Simulation summary

AlB2-type HfB2 (P6/mmm) | PBEsol+SOC | electronic DOS in a window of about ±0.4 eV centered on the Fermi energy: 0.096 states/eV per atom